First-principles data

Compound; Case; Functional; Remark; Result
a-Ga2O3; "O atom (bonded to 3 Ga; 3.49 Å from the defect) at interstitial H (charge +1; as a hydroxyl; nearest metals Ga at 2.4 Å, Ga at 2.5 Å, Ga at 2.8 Å, Ga at 3.0 Å and Ga at 3.1 Å)"; LAK on r2SCAN geometries; "such values missed their lab check; a learned potential made the glass; includes a lasting rearrangement of the glass"; quadrupole coupling C_Q of ¹⁷O 4.29 MHz
amorphous oxide of Ga and Zn in the atomic ratio 2:1; O atom (bonded to 1 Ga and 3 Zn at 1.89 to 2.12 Å), pristine, quenched model 3; r2SCAN with semicore states; "such values missed their lab check; a learned potential made the glass"; quadrupole coupling C_Q of ¹⁷O -1.56 MHz
amorphous oxide of In and Zn in the atomic ratio 5:1; O atom (bonded to 1 In and 3 Zn at 1.94 to 2.10 Å), pristine, quenched model 6; LAK on r2SCAN geometries; "such values missed their lab check; a learned potential made the glass"; quadrupole coupling C_Q of ¹⁷O 1.40 MHz
amorphous oxide of Ga and Zn in the atomic ratio 1:1; "O atom (bonded to 1 Ga and 2 Zn; to 2 Ga and 2 Zn without the defect; 3.27 Å from the defect) at an O vacancy holding one H (charge +1; as H on metal; the missing O was bonded to 1 Ga and 2 Zn; nearest metals Ga at 1.7 Å, Zn at 2.0 Å, Zn at 2.2 Å, Zn at 2.9 Å and Zn at 3.8 Å)"; DFT (r2SCAN); "such values missed their lab check; a learned potential made the glass"; "quadrupole coupling C_Q of ¹⁷O 3.00 MHz; field-gradient asymmetry η 0.89"
amorphous In-Ga-Zn oxide (In:Ga:Zn = 1:4:1); "O atom (bonded to 3 Ga; to 2 Ga and 1 Zn without the defect; 2.73 Å from the defect) at interstitial H (charge -1; as H on metal; nearest metals Ga at 1.8 Å, In at 1.9 Å, Ga at 2.2 Å, Ga at 3.2 Å and Ga at 3.3 Å)"; LAK on r2SCAN geometries; "such values missed their lab check; a learned potential made the glass; usually not the lowest form at this charge; includes a lasting rearrangement of the glass"; quadrupole coupling C_Q of ¹⁷O 4.94 MHz
amorphous InGaZnO4; "O atom (bonded to 2 Ga and 1 Zn; 2.32 Å from the defect) at an O vacancy with one H 3.5 Å away (charge -1; as H on metal; the missing O was bonded to 3 In and 1 Ga; the metals nearest to the vacant site are In at 1.6 Å, In at 1.8 Å, In at 2.2 Å, Zn at 3.5 Å and Ga at 3.6 Å)"; LAK on r2SCAN geometries; "such values missed their lab check; a learned potential made the glass; metals trap two of the electrons, and in HSE06 such forms are almost never as stable as charge +1"; quadrupole coupling C_Q of ¹⁷O 5.29 MHz
amorphous 3:2:1 indium-gallium-zinc oxide; "O atom (neighbours Ga at 1.82 Å (which has 4 O), In at 2.11 Å (5 O), In at 2.12 Å (6 O); 2.75 Å from the defect) at an O vacancy (charge +2; the missing O was bonded to 1 In and 2 Ga; nearest metals In at 2.2 Å, Ga at 2.4 Å, Ga at 3.2 Å, In at 3.7 Å and Ga at 3.8 Å)"; LAK on r2SCAN geometries; "such values missed their lab check; a learned potential made the glass; the sign means little, as η is near 1"; "quadrupole coupling C_Q of ¹⁷O -3.24 MHz; field-gradient asymmetry η 0.86"
amorphous 1:2:1 indium-gallium-zinc oxide; "O atom (bonded to 2 Ga and 1 Zn; 2.85 Å from the defect) at an O vacancy (charge +2; the missing O was bonded to 1 In and 3 Ga; nearest metals In at 2.0 Å, Ga at 2.3 Å, Ga at 2.3 Å, Ga at 2.6 Å and Ga at 3.4 Å)"; DFT (r2SCAN); "such values missed their lab check; a learned potential made the glass; includes a lasting rearrangement of the glass"; "quadrupole coupling C_Q of ¹⁷O 5.51 MHz; field-gradient asymmetry η 0.46"
amorphous In-Ga oxide (In:Ga = 1:1); O atom (bonded to 2 In and 2 Ga at 1.92 to 2.17 Å), defect-free, quenched sample 6; r2SCAN with semicore states; "such values missed their lab check; a learned potential made the glass; the sign means little, as η is near 1"; quadrupole coupling C_Q of ¹⁷O -1.87 MHz
amorphous In2O3; "O atom (bonded to 3 In; 2.75 Å from the defect) (the lower in coupling of 2 such) at interstitial H (charge -1; as H on metal; nearest metals In at 2.1 Å, In at 2.2 Å, In at 2.4 Å, In at 2.5 Å and In at 3.2 Å)"; LAK on r2SCAN geometries; "such values missed their lab check; a learned potential made the glass; usually not the lowest form at this charge; includes a lasting rearrangement of the glass"; quadrupole coupling C_Q of ¹⁷O 4.79 MHz
amorphous oxide of Ga and Zn in the atomic ratio 5:1; O atom (bonded to 3 Ga and 1 Zn at 1.87 to 2.12 Å), pristine, quenched model 4; r2SCAN with semicore states; "such values missed their lab check; a learned potential made the glass"; quadrupole coupling C_Q of ¹⁷O -2.36 MHz
amorphous oxide of In and Ga in the atomic ratio 2:1; O atom (bonded to 2 In and 2 Ga at 1.82 to 2.53 Å), pristine, quenched model 6; r2SCAN with semicore states; "such values missed their lab check; a learned potential made the glass"; quadrupole coupling C_Q of ¹⁷O -3.10 MHz
amorphous oxide of Ga and Zn in the atomic ratio 1:5; "O atom (neighbours Ga at 1.88 Å (which has 4 O), Zn at 1.95 Å (4 O), Zn at 1.99 Å (4 O), Zn at 2.24 Å (5 O); 2.49 Å from the defect) at an O vacancy with one H 2.4 Å away (charge -1; as H on metal; the missing O was bonded to 4 Zn; the metals nearest to the vacant site are Zn at 1.6 Å, Zn at 1.6 Å, Zn at 1.8 Å, Zn at 2.3 Å and Zn at 3.2 Å)"; LAK on r2SCAN geometries; "such values missed their lab check; a learned potential made the glass; the structure isn't a minimum in HSE06; it may ionize in a larger cell; metals trap two of the electrons, and in HSE06 such forms are almost never as stable as charge +1"; "quadrupole coupling C_Q of ¹⁷O -3.19 MHz; field-gradient asymmetry η 0.49"
amorphous oxide of In and Ga in the atomic ratio 1:2; O atom (bonded to 1 In and 2 Ga at 1.83 to 2.29 Å), pristine, quenched model 7; LAK on r2SCAN geometries; "such values missed their lab check; a learned potential made the glass"; quadrupole coupling C_Q of ¹⁷O 5.94 MHz
amorphous 1:3:6 indium-gallium-zinc oxide; "O atom (bonded to 2 Ga and 1 Zn; to 2 Ga and 2 Zn without the defect; 2.47 Å from the defect) at an O vacancy (charge 0; the missing O was bonded to 1 Ga and 3 Zn; nearest metals Ga at 1.6 Å, Zn at 1.6 Å, Zn at 2.1 Å, Zn at 2.4 Å and Ga at 3.4 Å)"; HSE06 on r2SCAN geometries; "such values missed their lab check; a learned potential made the glass; the sign means little, as η is near 1"; quadrupole coupling C_Q of ¹⁷O -3.50 MHz
amorphous 2:1:2 indium-gallium-zinc oxide; "O atom (bonded to 1 In, 1 Ga and 1 Zn; 3.85 Å from the defect) at an O vacancy (charge +2; the missing O was bonded to 1 In, 1 Ga and 1 Zn; nearest metals Ga at 1.9 Å, Zn at 2.0 Å, In at 2.6 Å, Ga at 3.3 Å and Ga at 3.3 Å)"; LAK on r2SCAN geometries; "such values missed their lab check; a learned potential made the glass; includes a lasting rearrangement of the glass"; quadrupole coupling C_Q of ¹⁷O 5.81 MHz